DFT results

Formula & Space group & Case & Theory & Remark & ²⁹Si isotropic hyperfine coupling constant [MHz] & ²⁹Si anisotropic hyperfine parameter b (with A∥ = a + 2b) [MHz] \\
\hline
diamond cubic Si & Fd-3m & Ge on Si's site next to interstitial H, charge 0, spin 1/2, about C3v symmetry, nucleus: Si with 4 Si at 2.34 to 2.36 Å, 8.15 Å from the atom with the most spin, mean of 3 alike & PBEsol on HSE06 geometries & this charge is never the stable one; probably depends on the cell's size; the isotropic part lacks core polarization & -23.9 & -0.57 \\